Calculations on a tetragonal TiTaCo2(110) slab [#123] (8.0 Å thick) with HSE (remark: doubtful: it includes the strain energy of another functional's geometry) yield a surface energy of 2.6 J/m2.

With HISS, we obtain for trigonal TlGeSbBr6 [#149] a calculated smallest direct gap of 3.040 eV.

With r²SCAN, we obtain for tetragonal ZrRh6Al [#123] a calculated band gap of 0.0 eV.

Calculations on a thin (110)-oriented layer of YAlSi (ca. 7 Å thick, in the ordered crystal's own setting, outermost Al sites occupied by Ga) with HSE yield a calculated band gap of 0.0 eV.